Calculated properties

Task: estimate the HSE12s result for orthorhombic CsPbIBr₂ [Pmn2₁, No. 31] (remark: doubtful: it includes the strain energy of another functional's geometry).
Answer: formation energy referenced to the Pnma phases of CsPbBr₃ and CsPbI₃ 9.476 meV per atom